Calculated properties

* calcium zinc oxysulfide (CaZnOS) in P63mc: HSE06 net magnetic moment 0.00 μB/atom
* C40 CrSi2 in P6222: HSE06 theoretical least direct gap 1.61 eV; vs measured: smallest direct gap 0.67 eV (optical absorption)
* MgCoZn in Imma: r2SCAN volume 14.4 Å³/atom
* SnAsSe3 in R3m: r2SCAN+rVV10 density 5.86 g/cm³, energy above competing phases 81 meV/atom, cohesive energy 3.16 eV/atom, states at Fermi level 0.50 per eV per atom
* A15 V3Sb: r2SCAN density 7.73 g/cm³, energy above competing phases -70 meV/atom, cohesive energy 4.42 eV/atom, states at Fermi level 0.42 per eV per atom
* HgCd2S3 in Cc: PBEsol, with the gap widened to HSE06's electronic permittivity with the gap widened to HSE06's 6.2, static permittivity with the gap widened to HSE06's 12.2
* CaAuSn in Imm2, (121) facet: r2SCAN surface energy 0.71 J/m2
* Ag2S3 in Fdd2: HSEsol net magnetic moment 0.00 μB/atom
* AgHg2GaS4 in I-42m: HSE06 theoretical band gap 1.22 eV
* Mg2CdZnS4 in I-42m: HSE06 theoretical band gap 3.51 eV
* Li7W5O16 in P1: r2SCAN+U+rVV10 bulk modulus 91 GPa
* CuGePS in Pca21, temperature: 600, bands: hse06, carriers: electrons, doping: 19: phonons at Γ and the response to a field (r2SCAN+rVV10) static permittivity, as AMSET was given it 13.2, polar phonon's effective energy 36 meV